DFT results

Task: estimate the HSE result for Ba4Cu2Sb3P in Cm, monoclinic.
Answer: enthalpy of formation -0.86 eV per atom

Q: What does HSE give for Nb2ZrC3 in Immm, orthorhombic?
A: The theoretical electronic band gap is 0.00 eV.

Experimentally, AgIO3 (Pca21) has a band gap of 3.4 eV (approximate value).
Task: estimate the HSE result for AgIO3 in R3m, rhombohedral.
Answer: theoretical minimum vertical band gap 3.316 eV

Task: estimate the evGW0@r2SCAN result for RbNaTe in P4/nmm.
Answer: theoretical minimum vertical band gap 3.809 eV

Task: estimate the LAK result for PbSi3Ge4 in R3m, rhombohedral (-2.25% biaxial strain in the (0001) plane).
Answer: electronic density of states near the Fermi level (within about 0.2 eV) 0.141 states/eV per atom

Q: What does r2SCAN+D3(BJ) give for YSc3S6 in Cm?
A: The enthalpy of formation is -2.26 eV per atom.

Q: What does DFT-LDA give for Pb3SnS4 in R-3m, rhombohedral (-1.2% biaxial strain in the (0001) plane)?
A: The strain energy per atom is 2.025 meV atom⁻¹ and the mean biaxial stress (tension positive) is -1.139 GPa.

Task: estimate the HSE result for Zn4SeS2Te in I-4, tetragonal.
Answer: theoretical electronic band gap 2.56 eV

Task: estimate the r²SCAN result for B2CSe in I-42d.
Answer: Debye characteristic temperature from elastic data 963.5 K

Q: What does GGA-PBEsol give for KAuC2 in P42/mmc, tetragonal?
A: The lowest optical phonon frequency at Γ (imaginary shown as negative) is 25.18 cm⁻¹.

Q: What does HSEsol give for KScTe2 in P63/mmc, hexagonal (on the lattice of RbScTe2)?
A: The theoretical minimum vertical band gap is 2.135 eV.

Q: What does B3LYP give for BeHgCd2S4 in R3m (on the lattice of BeHgZn2S4)?
A: The theoretical electronic band gap is 2.32 eV.

Q: What does SevenNet-l3i5 (machine-learned potential) give for Ta4NbN5 in P-6m2, hexagonal?
A: The V/N is 11.0 Å³ per atom.

Task: estimate the r²SCAN result for MnPd2PtO6 in Cmmm (remark: without LO-TO splitting).
Answer: top zone-centre optical mode 711 cm⁻¹

Task: estimate the WC result for Li4OI2 in I4/mmm, tetragonal.
Answer: electron effective mass 0.36 mₑ

Q: What does r²SCAN give for MgZnC4N4S4 in I-4, tetragonal?
A: The enthalpy of formation is -0.21 eV per atom.

Q: What does HSE give for La2NiN2 in I4/mmm, tetragonal?
A: The lowest optical phonon frequency at Γ (imaginary shown as negative) is 106.3 cm⁻¹.

Q: What does PET-OMAD-S (machine-learned potential) give for CsRbTl2Hg2S4 in P2, monoclinic?
A: The K0 is 11 GPa.

Task: estimate the PET-OMat-S (machine-learned potential) result for LuScAsTe in R3m, rhombohedral.
Answer: V/N 24.3 Å³ per atom

Task: estimate the OFR2 result for NbRhCo4 in F-43m, cubic (remark: doubtful: it includes the strain energy of another functional's geometry).
Answer: enthalpy of formation -0.15 eV per atom

Q: What does GGA-PBEsol give for Pb7S2SeTe4 in R3m, rhombohedral?
A: The directional harmonic mean hole mass ⟨1/mh*⟩⁻¹ is 0.128 mₑ, the G_VRH is 28.45 GPa, the modulus of elasticity (Hill average) is 71.67 GPa, the elastic modulus C11 is 86.23 GPa and the elastic modulus C12 is 25.32 GPa.

Task: estimate the PET-OMat-S+D3(BJ) (machine-learned potential) result for As3PSe6 in Pm, monoclinic (on the lattice of As3PTe6) (remark: without LO-TO splitting).
Answer: top zone-centre optical mode 326 cm⁻¹

Q: What does DFT-LDA give for Al3P2Sb in I-4m2, tetragonal (+2% uniaxial strain along [001], other dimensions held)?
A: The theoretical electronic band gap is 0.88 eV.

Task: estimate the DFT-LDA result for LaLu3Te4F4 in Imm2, orthorhombic.
Answer: theoretical minimum vertical band gap 0.802 eV